When LiTeF5 (space group #85) is calculated with r2SCAN+D4, the formation energy per atom is -2.54 eV per atom.

When barium manganese iodide (BaMnI4) (space group #141) is calculated with r2SCAN+U, the formation energy per atom is -1.43 eV per atom.

When PdTe2 (space group P-3m1) is calculated with r2SCAN+rVV10, the formation energy per atom is -0.35 eV per atom. Experimentally, it has a formation enthalpy of -75.75 kJ/mol (298.15 K, solution calorimetry).

We ran r2SCAN on strontium niobium oxide (SrNb3O6) (space group #71) and found that its formation energy per atom is -2.84 eV per atom.

When LaPdIn intermetallic (space group #189) is calculated with r2SCAN, the formation energy per atom is -0.89 eV per atom.

When LaCuPb intermetallic (space group #186) is calculated with r2SCAN, the formation energy per atom is -0.54 eV per atom.

When Na2H2F3(HF2) (space group Amm2) is calculated with HSE06, the formation energy per atom is -2.19 eV per atom.

When PdPS (space group #14) is calculated with HSEsol, the formation energy per atom is -0.57 eV per atom.

When Eu2IBrF2 (space group #99) is calculated with r2SCAN+rVV10, the formation energy per atom is -3.19 eV per atom.

When AlPb2SbO6 (space group #225) is calculated with r2SCAN, the formation energy per atom is -1.84 eV per atom.

We ran r2SCAN+rVV10 on cesium titanium fluoride (Cs2TiF6) (space group #164) and found that its formation energy per atom is -3.60 eV per atom.

We ran r2SCAN+U+rVV10 on MnCr2V3O6(OH)6 (space group P1) and found that its formation energy per atom is -1.93 eV per atom.